Simulation summary

Formula  Space group  Functional  Calculated minimum vertical band gap [eV]
Cd<sub>2</sub>Sn<sub>3</sub>O<sub>8</sub>  C2/m  r2SCAN meta-GGA  1.833